Formula, Symmetry, Functional, Result
monoclinic FrAgGeO3, No. 12, r2SCAN shifted to the HSE06 gap, refractive index in the long-wavelength limit 1.76; ε_∞ 3.10; optical constant n at 589 nm 1.80; static electronic birefringence 0.111; Δn at 589 nm 0.135; V_d 27
La2ZnAl, P4/mmm, r²SCAN, bulk modulus B 48 GPa